[r²SCAN+rVV10] clean AlN(10-10), surface Al atom (bonded to 3 N, and to N of the adsorbate; level with the adsorbate-free surface's top heavy atom) beside reacted SiMe3(NHSiMe3) (split into C5H16NSi2 (on Al and N) and CH3 (on Al)), adsorbed at a surface density of 0.59 × 10¹⁴ per cm² (remark: other products may be lower): shortest bond length Al-N = 1.79 Å, longest bond length Al-N = 1.90 Å, bond length Al-N (to the adsorbate) = 1.99 Å